DFT results

compound  symmetry  case  theory  remark  result
NbNiSi2  P4/nmm  (100)-oriented surface, 3.5 Å film  r2SCAN  -  E_vac − EF 4.76 eV
Ru2Co2CuAl5  P4/mmm  (110)-oriented surface, 4.2 Å film  HSE06  -  calculated band gap 0.00 eV
ordered YSc2.5In0.5N4  C2/m  -  DD-RSH-CAM  -  calculated largest gap near EF 1.530 eV; calculated HOMO-LUMO gap 1.530 eV
Mg2InBi  Pmmn  (100)-oriented surface, 10.6 Å film  HSE06  doubtful: the cells may differ in a second way, such as a distortion that only some of them made, so their differences needn't come from the stated change  N(E) within ~0.2 eV of EF 0.366 states/eV per atom
La8Ir3Te4Se  R-3m  neutral La-on-Ir antisite, 32-atom cell, from the pure elements  PET-OMat-S (machine-learned potential)  -  defect formation enthalpy ΔHf 3.71 eV
Sc4TaP3N2  Imm2  -  PBEsol  -  cell volume per atom 14.8 Å3/atom
ordered W0.5Mo0.5S1.5Se0.5  Cm  neutral Mo interstitial, 36-atom cell  DSH  doubtful  calculated largest gap near EF 0.520 eV
MnFeCo2Ni4  P-4m2  Mo incorporated on the Mn sublattice, 1 in 4  r²SCAN+rVV10  -  N(E) within ~0.4 eV of EF 0.678 states/eV per atom; spin polarisation in the vicinity of the Fermi level -34.50 %; net μ_spin per cell 44.1 Bohr magnetons; largest on-site spin moment 3.535 Bohr magnetons